Simulation summary

[HSE12] SrRhCoAs2 (I-4m2, no. 119), (100) face, 5.9 Å thick: density of states within about 0.2 eV of the Fermi level = 0.315 states/eV per atom
[GGA-PBEsol] Zr2Nb2CN3 (R3m), (11-20) surface, 6.4 Å film: surface energy = 2.9 J/m2
[vdW-DF-C09] W2C (tungsten semicarbide) (P-31m, no. 162), point defect Na_{W}, 1 in every 18 substituted: density of states within about 0.4 eV of the Fermi level = 0.465 states/eV per atom
[PBEsol+SOC] B2 SmTl: calculated band gap = 0.0 eV
[LDA] CaRu2Ga3 (Cmcm, no. 63), (110) face, 18.1 Å thick: density of states within about 0.2 eV of the Fermi level = 0.599 states/eV per atom
[r2SCAN+SOC] MgSc2TaN4 (P2/m, no. 10), neutral point defect V_{Sc} (site 2 of 2), 32-atom cell, chemical potentials of the pure elements: defect formation energy = 5.2 eV
[LDA] Ni7As2Te (I4/mmm, no. 139), point defect Zn_{Ni} (12-fold site), doped with 2.86% zinc: density of states within about 0.4 eV of the Fermi level = 0.741 states/eV per atom
[r²SCAN] IrRhAl2 (Fm-3m, no. 225), (110) face, 8.4 Å thick: density of states within about 0.2 eV of the Fermi level = 0.457 states/eV per atom
[r2SCAN+SOC] Ir4Cu (I4/m), (101) surface, 12.8 Å film: density of states within about 0.2 eV of the Fermi level = 0.888 states/eV per atom
[r²SCAN] Ca2LaInS4 (P2/m, no. 10): bulk modulus = 52 GPa
[r2SCAN+D3(BJ)-ATM] Ba2Sc2O5 (Pbam), S substituting for O (site 2 of 3), 1 in 20: calculated widest gap near the Fermi level = 2.781 eV, calculated gap between filled and empty levels = 2.781 eV
[r²SCAN] VHfTaC3 (P3m1, no. 156): lattice constant a = 3.144 Å, lattice constant c = 7.587 Å
[r2SCAN+rVV10] KCdCO3F (P-6c2), neutral O vacancy, 42-atom cell, from the pure elements: defect formation energy = 4.3 eV
[HSE06] Ta3W4Mo (P4/mmm, no. 123), (110) face, 9.0 Å thick (remark: doubtful: it includes the strain energy of another functional's geometry): surface energy = 3.3 J/m2
[GGA-PBEsol] Al5Ga3P4As4 (P1): density of states within about 0.4 eV of the Fermi level = 0.315 states/eV per atom, highest zone-centre vibration of the computed cell = 347.3 cm⁻¹, energy of mixing from Al2PAs and Ga2PAs in the C2/m structure = 17.45 meV/atom
[HLE16] CaHOF (Pmn21, no. 31), (100) face, 8.8 Å thick: calculated smallest direct gap = 5.388 eV